First-principles data

interstitial B inside the layer in free-standing monolayer 1T-PtSe2 was studied in HSE06 (remark: not checked against measurements), where its binding energy of the free neutral atom to the sheet (positive if bound) equals 4.87 eV.